First-principles data

With MACE-MPA-0 (machine-learned potential), we obtain for ordered PtS1.4Se0.6 (No. 156) (ordered, space group P3m1, 10% unlike pairs) (remark: doubtful: it includes the strain energy of another functional's geometry) a total energy minus that of the P3m1 configuration in which 20% of pairs are unlike of -4.501 meV/atom.
Calculations on GaSbTe3 (Immm) with DFT-PBE yield a density ρ of 6.331 g/cm^3, an average nearest-neighbor distance of 3.029 Å, an a of 4.336 Å, a cell parameter along the b axis of 6.154 Å, a c of 22.58 Å and an average Ga-site bond length (6 nearest neighbors) of 3.060 Å.